Calculations on the (001) surface plane of PN2H in P212121 (top layer N, then H, from the bulk band edges) with r²SCAN yield a CBM depth below vacuum of 2.2 eV. Calculations on F on Se's site in Ba2HfSe2S2 in I4/mmm with HSE yield a (+1/0) CTL above the VBM of 1.41 eV and a (+1/0) CTL below the CBM of 0.00 eV.